Calculated properties

Calculations on tetragonal Pd$_6$TlAl [P4/mmm, #123] with r²SCAN yield a volume of 15.6 Å³ per atom.